HSE06 predicts that Ca substituting for Hf in cotunnite HfO2 (Pnma) (1 in 16) has a M_tot per cell of 2 μ_B.
WC predicts that the (10-10) surface of CdSn3Se4 (R-3m) (3.6 Å film) has an E_vac − E_VBM of 4.51 eV.
HISS gives CrLi2NaO4 (I-42m, no. 121) a calculated bandgap energy of 3.27 eV.
LDA predicts that the (100) S2Sb5Se5 surface (C2/m, no. 12) (6.6 Å thick layer) (remark: doubtful) has a N(E) within ~0.2 eV of EF of 0.257 states/eV per atom.
r2SCAN predicts that the (100) surface of Cu2SiSe3 (Imm2) (11.7 Å film) has a calculated Eg^dir of 0.456 eV.
LDA (VWN) gives a (001) thin film of Ni3Pt4Ta2 (roughly 8 angstroms thick, using the ordered phase's crystallographic axes, outermost nickel atoms replaced by palladium) a N(E) within ~0.2 eV of EF of 0.899 states/eV per atom.
HISS predicts that a substitutional Pd impurity at the Sn site in NiAs-type CuSn (Pd doping level: 12.5%) has a N(E) within ~0.4 eV of EF of 0.275 states/eV per atom.
r2SCAN+rVV10 gives a substitutional Re impurity at the Si site in 1T-SiTe2 (Re doping level: 11.1%) a N(E) within ~0.4 eV of EF of 0.496 states/eV per atom.